Calculated properties

- RbLiTa₂O₆ (Amm2), -2% biaxial strain parallel to (001): DFT (PBE) (remark: doubtful) hole effective mass mh* harmonically averaged over directions 1.775 m₀
- Pb₆SSe₂Te₃ (C2), +1.6% biaxial strain parallel to (100): DFT (PBE) hole effective mass mh* harmonically averaged over directions 0.170 m₀, elastic strain energy 2.155 meV atom⁻¹, direction-averaged in-plane stress σip (positive for tension) 0.671 GPa
- As₄O₄SeTe (C2/m): DFT (PBE) (remark: doubtful: the gap is so narrow that the bands may be inverted) hole effective mass mh* harmonically averaged over directions 0.159 m₀
- alpha-cadmium sulfate (Pmn2₁), +1% biaxial strain parallel to (100): DFT (PBE) (remark: doubtful) hole effective mass mh* harmonically averaged over directions 7.274 m₀
- Li₈GeO₆ (R3̄), +1.6% biaxial strain parallel to (0001): DFT (PBE) (remark: doubtful) hole effective mass mh* harmonically averaged over directions 1.368 m₀
- InGaSe2 (P-6m2), +0.8% biaxial strain in the (0001) plane: GLLB-SC hole effective mass mh* harmonically averaged over directions 0.285 m₀
- Sc₃In₂Al₃N₈ (Cm), +2.25% biaxial strain parallel to (010): SCAN hole effective mass mh* harmonically averaged over directions 0.521 m₀
- BeZnS2 (R3m), +2% biaxial strain in the (0001) plane: AM05 hole effective mass mh* harmonically averaged over directions 0.484 m₀, elastic strain energy 7.100 meV atom⁻¹, direction-averaged in-plane stress σip (positive for tension) 3.175 GPa
- GeScSb₃Te₇ (P3m1): DFT-LDA (remark: doubtful: the gap is so narrow that the bands may be inverted) hole effective mass mh* harmonically averaged over directions 0.072 m₀
- BST50 (Fm3̄m), +0.5% biaxial strain parallel to (001): GLLB-SC (remark: doubtful) hole effective mass mh* harmonically averaged over directions 1.749 m₀
- ZnCdGaIn₃O₈ (R3m): DFT (PBEsol) (remark: doubtful) hole effective mass mh* harmonically averaged over directions 1.510 m₀
- B₅P₃As₂ (R3m): MS2 hole effective mass mh* harmonically averaged over directions 0.291 m₀
- CaAl2ZrO6 (P4/mmm): DFT (PBE) hole effective mass mh* harmonically averaged over directions 0.782 m₀, shear modulus (VRH average) 132.7 GPa, Hill Young's modulus EH 325.1 GPa, single-crystal elastic constant C11 369.4 GPa, single-crystal elastic constant C12 117.9 GPa
- cubic rubidium lead iodide: DFT (PBE) hole effective mass mh* harmonically averaged over directions 0.145 m₀, shear modulus (VRH average) 6.23 GPa, Hill Young's modulus EH 16.40 GPa, single-crystal elastic constant C11 35.73 GPa, single-crystal elastic constant C12 4.53 GPa
- MgZn3O4 (Cm), +4.5% biaxial strain in the (001) plane, other dimensions held: PW91 hole effective mass mh* harmonically averaged over directions 0.572 m₀, elastic strain energy 40.30 meV atom⁻¹, direction-averaged in-plane stress σip (positive for tension) 10.75 GPa
- InGaP₂ (R3m), biaxially strained by +2% in the (0001) plane, cell otherwise fixed: DFT (PBE) hole effective mass mh* harmonically averaged over directions 0.130 m₀, elastic strain energy 8.685 meV atom⁻¹, direction-averaged in-plane stress σip (positive for tension) 2.903 GPa
- BaPbHf₂O₆ (P4/mmm), +2.25% biaxial strain parallel to (110): DFT (PBEsol) (remark: doubtful) hole effective mass mh* harmonically averaged over directions 1.520 m₀, elastic strain energy 13.69 meV atom⁻¹
- SnGeSi₂O₈ (Cmm2): DFT (PBE) hole effective mass mh* harmonically averaged over directions 1.448 m₀
- potassium lutetium sulfide (R3̄m): DFT (r2SCAN) hole effective mass mh* harmonically averaged over directions 0.538 m₀
- SnSi₅C₆ (P3m1): PW91 hole effective mass mh* harmonically averaged over directions 0.619 m₀
- HfZr₃O₈ (I4̄2m): DFT (PBE) (remark: doubtful) hole effective mass mh* harmonically averaged over directions 1.545 m₀
- Sr₂TiSnO₆ (P4/mmm), +6.75% [110]/[001] shear strain: DFT (PBE) (remark: doubtful) hole effective mass mh* harmonically averaged over directions 1.157 m₀
- Bi₂VAsO₈ (I4̄), +0.8% biaxial strain parallel to (110): DFT (PBEsol) (remark: doubtful) hole effective mass mh* harmonically averaged over directions 1.150 m₀
- Zn2GeSnO6 (R3): DFT (PBEsol) hole effective mass mh* harmonically averaged over directions 2.442 m₀